DFT results

Crystal; Space group; Case; Method; Result
C38H40Cl6N6O2S2; P-1; -; rVV10; longest distance from N to its first shell of neighbours 1.469 Å
Al8 As1 N4 P3; Cm; +2.25% [010] uniaxial strain; HSE06; "longest distance from N to its first shell of neighbours 2.054 Å; mean transverse strain -0.390 %"